First-principles data

compound; system; functional; remark; slope of the formation energy with tensile biaxial strain in the (001) plane (charge 0) [meV/%]; slope of the formation energy with tensile strain under uniaxial stress along [100] (charge 0) [meV/%]
monoclinic HfO2; W at the Hf position, in its lowest form at each charge; DD-r2SCAN; "the supercell may bias an open shell's anisotropy; not checked against measurements"; 38; 5